Calculated properties

With DFT-PBE, we obtain for Ru2CoAgAl4 [No. 166] a mean density of states in a window of roughly ±0.2 eV centred on EF of 0.423 states/eV per atom.